Simulation summary

crystal & space group & case & functional & remark & result \\
\hline
amorphous In-Ga-Zn oxide (In:Ga:Zn = 1:3:2) & - & O atom (bonded to 2 Ga and 1 Zn; 2.68 Å from the defect) at an O vacancy holding one H (charge +1; as H on metal; the missing O was bonded to 1 In and 2 Ga; nearest metals Ga at 1.9 Å, Ga at 1.9 Å, In at 2.7 Å, Zn at 3.4 Å and In at 3.5 Å) & DFT-r2SCAN & such values missed their lab check; a learned potential made the glass & ¹⁷O quadrupolar coupling constant C_Q 4.41 MHz; η (EFG) 0.78 \\
GaN & P63mc & wurtzite structure, under a constant hydrostatic pressure of 8 GPa, in tension along [2-1-10], other stresses relaxed, stress and strain counted from the hydrostatic state & RPBE & not checked against measurements & ideal tensile strength (first maximum of the true stress) 34.6 GPa; nominal tensile strain at the stress maximum 22.5 % \\
B3 AlP & - & Ge$_{\mathrm{Al}}$, charge +1, no free-carrier scattering & r2SCAN + T-matrix and Boltzmann transport & this method missed its lab check on dopants that give free carriers; the defect's scattering is probably a little low & phononic thermal conductivity at 300 K with 1 × 10¹⁷ defects per cubic centimeter 106 W/mK; κ$_L$ at 300 K with 1 × 10¹⁸ defects/cm³ 105 W/mK; lattice thermal conductivity at 300 K for a defect concentration of 1 × 10¹⁹ cm⁻³ 97.5 W/mK; κ$_{ph}$ (T = 300 K, N$_{def}$ = 1 × 10²⁰ cm⁻³) 64.3 W/mK; lattice thermal conductivity (LTC) with 1 × 10^21 defects/cm^3 at T = 300 K 25.1 W/mK \\
a-TiO$_2$ with a surface OH coverage of 4.1 per nm² & - & reaction [C2H3O2]* + Ru(tmm)(CO)3 → [C2H3O2]Ru(tmm)(CO)2* + CO (Ru(tmm)(CO)3 = tricarbonyl(trimethylenemethane)ruthenium) at a full inhibitor layer of acetic acid (bound by AcOH + OH* → C2H3O2* + H2O; 4.1 per nm²), less one molecule per cell,, 1.46 nm² cell, gas at 10 Pa & transition-state theory on HSE06-D3(BJ)//r2SCAN+rVV10 & not checked against measurements; an unconfirmed saddle; one patch of a glass that a learned potential made; with estimated vibrations & lg(r$_{net}$ / s⁻¹) per site, competing pathways excluded, T = 150 °C -15.5; lg(r$_{net}$ / s⁻¹) per site, competing pathways excluded, T = 250 °C -12.8; lg(r$_{net}$ / s⁻¹) per site, competing pathways excluded, T = 350 °C -10.9 \\